{"compound": "Fe3Sb", "space_group": "Pm-3m, cubic", "method": "PBEsol", "bulk elastic modulus [GPa]": 129}
{"compound": "Ba4ZrSn3O12", "space_group": "Im-3m", "method": "rigid-ion Morse (force field)", "bulk elastic modulus [GPa]": 160}
{"compound": "Sn2Na2O3", "space_group": "R-3m, rhombohedral", "method": "SevenNet-0 (machine-learned potential)", "bulk elastic modulus [GPa]": 28}
{"compound": "Ga3In5Pt4", "space_group": "P-43m, cubic", "method": "MACE-MPA-0 (machine-learned potential)", "bulk elastic modulus [GPa]": 84}